formula; space group; functional; result
Zr₂O; P3̄1m, no. 162; r2SCAN; bulk modulus B0 170 GPa
TiZrC; F4̄3m, no. 216; r2SCAN; ΔEf -0.70 eV/atom
CuPdBa₂; R3m, no. 160; r²SCAN+rVV10; ΔEf -0.30 eV/atom
AgHgVO4; P21/c; r2SCAN; ΔEf -1.44 eV/atom